We ran transition-state theory on rev-vdW-DF2//r2SCAN+rVV10 on the reaction C2H5O* → C2H4 + O* + H* at a full inhibitor layer of ethanol (bound by EtOH → C2H5O* + ½ H2; 6.7 per nm²) on bare TiN(100) (1.78 nm² cell) (remark: r2SCAN+rVV10 missed its lab check on layers' densities and losses; with estimated vibrations) and found that its log10 of the net rate per site in s⁻¹, ignoring competing reactions (150 °C) is -11.8, its log10 of the net rate per site in s⁻¹, ignoring competing reactions (250 °C) is -7.1, its log10 of the net rate per site in s⁻¹, ignoring competing reactions (350 °C) is -3.9 and its log10 of the net rate per site in s⁻¹, ignoring competing reactions (450 °C) is -1.5.
When the reaction [C4H9S]* + HfCl4 → Cl* + [C4H9S]HfCl3* at a full inhibitor layer of butanethiol (bound by BuSH + OH* → C4H9S* + H2O; 3.8 per nm²) on hydroxylated m-HfO2(-111) (2.3 terminal OH/nm², 2.3 bridging OH/nm²) (in-plane cell area 1.31 nm²) is calculated with HSE06-D3(BJ)//r2SCAN+rVV10 (remark: not checked against measurements; in the adsorbed product the ligand only bridges to the surface), the reaction energy (from the separated reactants to the adsorbed products) is -2.10 eV.
When MoO2Cl2 adsorbed on a full inhibitor layer of pinacolborane (bound by HBpin → BC6H12O2* + ½ H2; 2.6 per nm²) on bare Mo(110) (1.54 nm² cell, gas at 10 Pa) is calculated with transition-state theory on r2SCAN+rVV10 (remark: not checked against measurements; the adsorbed precursor is ionized, so this holds only at about one per cell; with estimated vibrations), the log10 of the equilibrium fractional coverage by the intact molecule, ignoring reactions (400 °C) is -5.4.
We ran transition-state theory on optB88-vdW//r2SCAN+rVV10 on the reaction [C5H14NSi]* + Hf(NMe2)4 → NMe2* + [C5H14NSi]Hf(NMe2)3* (Hf(NMe2)4 = tetrakis(dimethylamido)hafnium) at a full inhibitor layer of (dimethylamino)trimethylsilane (bound by SiMe3(NMe2) → SiC5H14N* + ½ H2; 1.9 per nm²) on pristine Ir(111) (surface cell area 1.59 nm², p = 10 Pa) (remark: not checked against measurements; the product can fall back, so it assumes a further step that takes 1 s; with estimated vibrations) and found that its log10 of the net rate per site in s⁻¹, ignoring competing reactions (150 °C) is -27.0, its log10 of the net rate per site in s⁻¹, ignoring competing reactions (250 °C) is -25.9 and its log10 of the net rate per site in s⁻¹, ignoring competing reactions (350 °C) is -25.0.